Computed values

clean (110)-oriented AlAs surface, neutral B atom on Al's site, 1.36 nm² supercell
functional: r2SCAN+rVV10
Bader charge of B in the topmost layer: 0.16 e
QTAIM charge of the B atom in the second atomic layer: 0.26 e
q_Bader(B), third atomic layer: 0.27 e
QTAIM charge of the B atom in the fourth atomic layer: 0.28 e
Bader charge of B in the fifth subsurface layer: 0.28 e

ZrSiO4 in I41/amd, interstitial B
functional: r2SCAN
QTAIM charge of the B atom with the defect in the +3 charge state: 2.43 e
QTAIM charge of the B atom with the defect in the +1 charge state: 1.00 e
QTAIM charge of the B atom with the defect in the -1 charge state: -0.29 e
QTAIM charge of the B atom with the defect in the -2 charge state: -0.67 e
QTAIM charge of the B atom with the defect in the -3 charge state: -0.95 e